Simulation summary

When RbNiVO4 (No. 148) is calculated with r2SCAN+U, the number of 2p electrons per oxygen atom in filled states is 5.0 and the O 2p-band center vs. VBM (occupied states) is -2.43 eV.
We ran r²SCAN on α-NaHg and found that its number of 5d electrons per mercury atom in filled states is 10 and its occupied Hg 5d band centre relative to EF is -7.62 eV.
When TaNiP8 (P-31c) is calculated with r²SCAN, the number of 5d electrons per tantalum atom in filled states is 4.2, the occupied Ta 5d band centre relative to EF is -3.02 eV, the number of 3d electrons per nickel atom in filled states is 8.7, the occupied Ni 3d band centre relative to EF is -3.19 eV, the number of 3p electrons per phosphorus atom in filled states is 3.4 and the occupied P 3p band centre relative to EF is -4.91 eV.
We ran r²SCAN on Co5Zn (C2/m) and found that its number of 3d electrons per cobalt atom in filled states is 7.8, its occupied Co 3d band centre relative to EF is -2.87 eV, its number of 3d electrons per zinc atom in filled states is 9.9 and its occupied Zn 3d band centre relative to EF is -7.78 eV.
When CrAsS3 (No. 62) is calculated with r2SCAN+rVV10, the number of 3d electrons per chromium atom in filled states is 4.7, the Cr 3d-band center vs. VBM (occupied states) is -2.06 eV, the number of 4s electrons per arsenic atom in filled states is 1.8, the As 4s-band center vs. VBM (occupied states) is -10.64 eV, the number of 4p electrons per arsenic atom in filled states is 2.6 and the number of 3p electrons per sulfur atom in filled states is 4.5.
When CaRh2GaSi (No. 107) is calculated with r²SCAN, the number of 4d electrons per rhodium atom in filled states is 8.5, the occupied Rh 4d band centre relative to EF is -2.82 eV, the number of 4s electrons per gallium atom in filled states is 1.3, the occupied Ga 4s band centre relative to EF is -6.68 eV, the number of 4p electrons per gallium atom in filled states is 2.4 and the occupied Ga 4p band centre relative to EF is -2.93 eV.
We ran r²SCAN on Cs3Rb2NpO6 (C2/m) and found that its number of 5f electrons per neptunium atom in filled states is 3.5, its Np 5f-band center vs. VBM (occupied states) is -1.61 eV, its number of 2p electrons per oxygen atom in filled states is 4.8 and its O 2p-band center vs. VBM (occupied states) is -1.44 eV.
When K3Np(PO4)2 (No. 11) is calculated with r2SCAN+U, the number of 3p electrons per phosphorus atom in filled states is 1.0, the P 3p-band center vs. VBM (occupied states) is -7.12 eV, the number of 2p electrons per oxygen atom in filled states is 5.0 and the O 2p-band center vs. VBM (occupied states) is -4.78 eV.